{"formula": "Ge5Si2C (11-20) surface", "sg": "P3m1", "case": "7.5 Å film", "xc": "PBEsol", "avg. NN distance rNN [Å]": 2.233, "film thickness measured between the outermost atomic centers [Å]": 7.038, "minimum interatomic distance [Å]": 1.848}
{"formula": "GaBP2 (11-20) surface", "sg": "P3m1", "case": "3.5 Å film", "xc": "PBEsol", "avg. NN distance rNN [Å]": 1.972, "film thickness measured between the outermost atomic centers [Å]": 2.446, "minimum interatomic distance [Å]": 1.862}
{"formula": "NbW2", "sg": "Fmmm", "case": "(010) surface, 4.5 Å film", "xc": "PBE", "avg. NN distance rNN [Å]": 2.638, "film thickness measured between the outermost atomic centers [Å]": 2.344, "minimum interatomic distance [Å]": 2.562}
{"formula": "Pt3S3TeSe2", "case": "2D sheet", "xc": "PBE", "avg. NN distance rNN [Å]": 2.480, "thickness d from the bottommost to the topmost atom [Å]": 2.712, "a [Å]": 6.413, "mean interatomic distance between selenium and its 3 nearest neighbouring atoms [Å]": 2.496, "mean interatomic distance between tellurium and its 3 nearest neighbouring atoms [Å]": 2.642}
{"formula": "Li2ZrMoO6", "sg": "R-3", "case": "(11-20) surface, 7.6 Å film", "xc": "LDA", "avg. NN distance rNN [Å]": 1.862, "film thickness measured between the outermost atomic centers [Å]": 6.886, "minimum interatomic distance [Å]": 1.734}
{"formula": "ScGaAlN3 (11-20) surface", "sg": "P3m1", "case": "6.1 Å film", "xc": "PBE", "avg. NN distance rNN [Å]": 1.932, "film thickness measured between the outermost atomic centers [Å]": 4.831, "minimum interatomic distance [Å]": 1.865}
{"formula": "hcp Ru (10-10) surface", "case": "9.3 Å film", "xc": "PBEsol", "avg. NN distance rNN [Å]": 2.592, "film thickness measured between the outermost atomic centers [Å]": 7.528, "minimum interatomic distance [Å]": 2.573}
{"formula": "LiZnP", "case": "slab cut parallel to the (110) plane, about 8 Å thick, with Hg for the outermost Li", "xc": "PBEsol", "avg. NN distance rNN [Å]": 2.467, "thickness d from the bottommost to the topmost atom [Å]": 7.832, "dNN between a substituted site and the rest of the film [Å]": 2.751}
{"formula": "Pt3Hg (111) surface", "sg": "Pm-3m", "case": "6.9 Å film", "xc": "r2SCAN", "avg. NN distance rNN [Å]": 2.792, "film thickness measured between the outermost atomic centers [Å]": 5.378, "minimum interatomic distance [Å]": 2.770}
{"formula": "FeSi-type RuGe (001) surface", "case": "9.6 Å film", "xc": "LDA", "avg. NN distance rNN [Å]": 2.435, "film thickness measured between the outermost atomic centers [Å]": 8.012, "minimum interatomic distance [Å]": 2.417}
{"formula": "NiCuSi (110) surface", "sg": "F-43m", "case": "5.7 Å film", "xc": "PBEsol", "avg. NN distance rNN [Å]": 2.285, "film thickness measured between the outermost atomic centers [Å]": 3.910, "minimum interatomic distance [Å]": 2.264}
{"formula": "rutile SnO2 (100) surface", "case": "7.1 Å film", "xc": "PBEsol", "avg. NN distance rNN [Å]": 2.024, "film thickness measured between the outermost atomic centers [Å]": 6.872, "minimum interatomic distance [Å]": 2.005}
{"formula": "Sc2YN3 (110) surface", "sg": "I4/mmm", "case": "6.9 Å film", "xc": "PBEsol", "avg. NN distance rNN [Å]": 2.209, "film thickness measured between the outermost atomic centers [Å]": 4.801, "minimum interatomic distance [Å]": 2.151}
{"formula": "Fe3CoPdNi", "sg": "Amm2", "case": "(010) surface, 7.1 Å film", "xc": "LDA", "avg. NN distance rNN [Å]": 2.410, "film thickness measured between the outermost atomic centers [Å]": 5.607, "minimum interatomic distance [Å]": 2.350}
{"formula": "CdHgSSe", "sg": "R3m", "case": "(11-20) surface, 6.3 Å film", "xc": "LDA", "avg. NN distance rNN [Å]": 2.493, "film thickness measured between the outermost atomic centers [Å]": 4.696, "minimum interatomic distance [Å]": 2.431}
{"formula": "HfN (10-10) surface", "sg": "P6_3/mmc", "case": "5.4 Å film", "xc": "PBEsol", "avg. NN distance rNN [Å]": 2.163, "film thickness measured between the outermost atomic centers [Å]": 3.994, "minimum interatomic distance [Å]": 2.143}
{"formula": "GaTaTe4", "sg": "P2/m", "case": "sheet, 3 layers", "xc": "PBE+D3(BJ)", "avg. NN distance rNN [Å]": 2.746, "thickness d from the bottommost to the topmost atom [Å]": 16.27, "mean interlayer distance [Å]": 6.366}
{"formula": "BeFeCoSi", "sg": "F-43m", "case": "(110) surface, 3.8 Å film", "xc": "PBEsol", "remark": "doubtful", "avg. NN distance rNN [Å]": 2.255, "film thickness measured between the outermost atomic centers [Å]": 1.995, "minimum interatomic distance [Å]": 2.239}
{"formula": "MnP-type ZrTe (001) surface", "sg": "Pnma", "case": "3.5 Å film", "xc": "PBE", "avg. NN distance rNN [Å]": 2.943, "film thickness measured between the outermost atomic centers [Å]": 2.541, "minimum interatomic distance [Å]": 2.943}
{"formula": "NbWMo (010) surface", "sg": "Fmm2", "case": "11.4 Å film", "xc": "PBE", "avg. NN distance rNN [Å]": 2.731, "film thickness measured between the outermost atomic centers [Å]": 9.164, "minimum interatomic distance [Å]": 2.695}
{"formula": "InAlO3 (11-20) surface", "sg": "R3c", "case": "7.7 Å film", "xc": "LDA", "avg. NN distance rNN [Å]": 1.893, "film thickness measured between the outermost atomic centers [Å]": 6.926, "minimum interatomic distance [Å]": 1.793}
{"formula": "KNi2Se2 (101) surface", "sg": "I4/mmm", "case": "3.7 Å film", "xc": "r2SCAN", "avg. NN distance rNN [Å]": 2.464, "film thickness measured between the outermost atomic centers [Å]": 2.682, "minimum interatomic distance [Å]": 2.238}
{"formula": "VCoSi (100) surface", "sg": "Pnma", "case": "6.0 Å film", "xc": "PBE", "avg. NN distance rNN [Å]": 2.315, "film thickness measured between the outermost atomic centers [Å]": 5.717, "minimum interatomic distance [Å]": 2.238}
{"formula": "ZnTe", "case": "(10-10) film, about 11 Å thick, with S for the outermost Te", "xc": "PBEsol", "avg. NN distance rNN [Å]": 2.445, "thickness d from the bottommost to the topmost atom [Å]": 8.026, "dNN between a substituted site and the rest of the film [Å]": 2.218}
{"formula": "Pd5Ni (10-10) surface", "sg": "P-3m1", "case": "9.6 Å film", "xc": "PBE", "avg. NN distance rNN [Å]": 2.637, "film thickness measured between the outermost atomic centers [Å]": 8.730, "minimum interatomic distance [Å]": 2.514}
{"formula": "ordered Ta0.5Nb0.5Ru (110) surface", "sg": "P4/mmm", "case": "6.4 Å film", "xc": "PBEsol", "avg. NN distance rNN [Å]": 2.640, "film thickness measured between the outermost atomic centers [Å]": 4.443, "minimum interatomic distance [Å]": 2.591}
{"formula": "LuLaTe6", "sg": "Amm2", "case": "2D sheet, 1 layer", "xc": "PBE+D3(BJ)", "avg. NN distance rNN [Å]": 3.113, "thickness d from the bottommost to the topmost atom [Å]": 9.187, "a [Å]": 4.329}
{"formula": "B2 NiAl (110) surface", "sg": "Pm-3m", "case": "6.1 Å film", "xc": "PBEsol", "avg. NN distance rNN [Å]": 2.436, "film thickness measured between the outermost atomic centers [Å]": 4.201, "minimum interatomic distance [Å]": 2.387}
{"formula": "InGaS2", "case": "sheet", "xc": "PBEsol", "avg. NN distance rNN [Å]": 2.370, "thickness d from the bottommost to the topmost atom [Å]": 4.909, "a [Å]": 6.398, "mean interatomic distance between indium and its 4 nearest neighbouring atoms [Å]": 2.547, "mean interatomic distance between gallium and its 4 nearest neighbouring atoms [Å]": 2.395}
{"formula": "FeNiSi4", "sg": "R-3m", "case": "(11-20) surface, 7.6 Å film", "xc": "PBE", "remark": "doubtful", "avg. NN distance rNN [Å]": 2.324, "film thickness measured between the outermost atomic centers [Å]": 5.918, "minimum interatomic distance [Å]": 2.296}
{"formula": "Ga3AlP2As2 (11-20) surface", "sg": "R3m", "case": "7.9 Å film", "xc": "PBEsol", "avg. NN distance rNN [Å]": 2.371, "film thickness measured between the outermost atomic centers [Å]": 6.605, "minimum interatomic distance [Å]": 2.321}
{"formula": "Ta2V (110) surface", "sg": "I4/mmm", "case": "6.7 Å film", "xc": "PBEsol", "avg. NN distance rNN [Å]": 2.643, "film thickness measured between the outermost atomic centers [Å]": 4.368, "minimum interatomic distance [Å]": 2.627}